When orthorhombic PbGe₅Si₂ [Pmm2] is calculated with PET-OMat-S (machine-learned potential), the incompressibility is 55 GPa.
We ran DFT (PBEsol) on tetragonal TiSiC₂ [P4̄m2] (+1% uniaxial strain along [001]) (remark: without LO-TO splitting) and found that its highest phonon wavenumber at q = 0 (without LO–TO splitting) is 810 cm⁻¹.